Q: What does r2SCAN give for antiperovskite Sc3InN?
A: The ρ is 4.95 g/cc, the energy relative to competing phases is -113 meV/atom, the cohesive energy of the solid is 5.13 eV/atom and the DOS at the Fermi level is 0.47 per eV per atom.